{"formula": "Ba2Cu2PtO6", "sg": "R-3m, No. 166", "xc": "r²SCAN shifted to the HSE06 gap", "calculated absorption onset energy minus bandgap [eV]": 0.11, "photon energy hν at the 10 per micron onset of direct absorption [eV]": 2.32, "optical absorption coefficient for vertical transitions at a wavelength of 589 nm [per μm]": 0.00, "η_max of an ideal 0.5 μm thick solar cell (direct transitions only) [%]": 17.2}